First-principles data

formula; symmetry; case; method; remark; result
BeZnO2; P3m1; neutral Zn vacancy, 36-atom cell; PBEsol; doubtful: the moment doesn't fit the electron count, so bands are partly filled on this k-mesh; "net spin moment of the cell 1.853 μB; largest spin moment on one atom 0.346 μB"
rutile-type ruthenium(IV) oxide; -; -; PBE; -; density of states within about 0.2 eV of the Fermi level 0.584 states/eV per atom